Calculated properties

crystal & space group & system & method & remark & result \\
\hline
Sc$_8$Se$_7$S$_5$ & C2 & - & DD-RSH-CAM & - & theoretical band gap 1.81 eV \\
TlGaCu$_2$S$_4$ & I$\bar{4}$2m & - & r2SCAN+D3(BJ)-ATM & - & volume 20.1 Å³/atom \\
AlIn$_3$Sb$_2$Te$_6$ & C2/m & - & DFT-LDA & - & energy of mixing from InSbTe2 and InAlTe2 in the R-3m structure 11.31 meV/atom \\
SnCuAsSe & R3m & - & r2SCAN meta-GGA & without LO-TO splitting & highest zone-center phonon 243 cm-1 \\
Zn$_2$Cd$_2$MgPbSe$_6$ & Cm & - & r2SCAN meta-GGA & doubtful & hole mass (harmonic mean over directions) 1.638 m_e \\
Mo$_2$SSe$_3$ & P$\bar{1}$ & - & r2SCAN meta-GGA & doubtful: it includes the strain energy of another functional's geometry & formation energy -0.69 eV/atom \\
AlCuAg$_2$ & Imm2 & - & PET-OMat-S (machine-learned potential) & - & volume 15.5 Å³/atom \\
InYSSe & R3m & - & AK13 & - & electron effective mass 0.73 m_e \\
MgCu$_2$SiSeTe$_3$ & Cm & - & r2SCAN meta-GGA & without LO-TO splitting & highest zone-center phonon 368 cm-1 \\
MgCaTe$_2$ & R$\bar{3}$m & - & PET-OMAD-S (machine-learned potential) & - & formation energy -1.24 eV/atom \\
Se$_4$O$_9$ & R$\bar{3}$ & (0001)-plane biaxial strain: -3%, cell clamped out of plane & rVV10 & without LO-TO splitting & highest zone-center phonon 705 cm-1 \\
ZrTiNi2Cu2In2 & P-4m2 & - & GGA-PBEsol & - & elastic constant C33 189.7 GPa; elastic constant C44 82.66 GPa; Poisson's ratio (Hill average) 0.333; longitudinal speed of sound in a polycrystal 5.101 km/s; transverse speed of sound in a polycrystal 2.555 km/s; elastic Debye temperature 347.2 K \\
PbHgAg$_2$STe$_3$ & Cm & - & DFT-LDA & - & lowest optical phonon at the zone centre (negative if imaginary) 25.88 cm⁻¹ \\
Bi$_2$MgF$_{12}$ & P$\bar{1}$ & - & r2SCAN+rVV10 & - & volume 13.2 Å³/atom \\
CoRu$_2$Hf$_3$ & P4/mmm & - & SOGGA & - & formation energy -0.64 eV/atom \\
AlNi$_2$La$_2$Si & P4mm & - & GGA-PBEsol & - & density of states within about 0.2 eV of the Fermi level 0.635 states/eV per atom; shear modulus (Hill average) 23.79 GPa; Young's modulus (Hill average) 63.46 GPa; elastic constant C11 135.3 GPa; elastic constant C12 43.16 GPa; elastic constant C13 39.68 GPa \\